Computed values

orthorhombic Sr₃P₄ in Fdd2 / HSE06 / computed least direct gap 1.69 eV
rhombohedral ZnTiWO₆ in R3 / HSE06 / computed least direct gap 4.03 eV
cubic Cs₂MgHgBr₆ in Fm3̄m / HSE06 / computed least direct gap 1.79 eV
Na3Th(PO4)(P2O7) in P-1 / r²SCAN / computed least direct gap 5.76 eV
monoclinic Cd₃ZnTe₄ in C2 / HSE06 / computed least direct gap 1.72 eV
SnBrCl in Pnma / HSE06 / computed least direct gap 3.72 eV
Sr2BiSbO6 in R-3 / HSE06 / computed least direct gap 4.09 eV
cubic RaZrS₃ in Pm3̄m / HSE06 / computed least direct gap 1.64 eV
Ac2ZnO4 in P4/nmm / r²SCAN / computed least direct gap 3.25 eV
tetragonal ZnBe₂N₂ in I4/mmm / HSE06 / computed least direct gap 4.07 eV
orthorhombic CHAsO in Cmc2₁ / HSE06 / computed least direct gap 3.84 eV
orthorhombic Cs₂PdAs₂ in Cmcm / HSE06 / computed least direct gap 1.77 eV
monoclinic LuZrF₇ in P2₁ / HSE06 / computed least direct gap 8.39 eV
rhombohedral MgPtF₆ in R3̄ / HSE06 / computed least direct gap 4.73 eV
trigonal SrMgBiH in P3̄m1 / PBEsol / computed least direct gap 1.09 eV
LaV3O9 in P21/m / HSE06 / computed least direct gap 4.22 eV
cubic BPO₄ (boron phosphate) in Pa3̄ / HSE06 / computed least direct gap 9.20 eV
orthorhombic CaCl₂ (calcium chloride) in Pbcn / HSE06 / computed least direct gap 7.04 eV / density 2.17 g/cm³ [observed: CaCl2 (Pnnm): band gap 10.5 eV (single crystal, XPS and quantum yield), density 2.15 g/cm³ (given as specific gravity)]
trigonal GaGeSe in P3̄m1 / r²SCAN+rVV10 / computed least direct gap 0.43 eV
orthorhombic NaGaH₄ (sodium gallium hydride) in Cmcm / HSE06 / computed least direct gap 6.22 eV
cubic RbTlCl₂ in Fm3̄m / HSE06 / computed least direct gap 5.27 eV
orthorhombic AuAlS₃ in Pmma / HSE06+D3 / computed least direct gap 1.04 eV / computed band gap with spin-orbit coupling 1.00 eV / density 5.05 g/cm³ / energy above competing phases 157 meV/atom
rhombohedral NaPt₂Se₃ in R3̄m / HSE06 / computed least direct gap 1.25 eV
monoclinic Ga₂IBr in Cm / r²SCAN+D4 / computed least direct gap 0.91 eV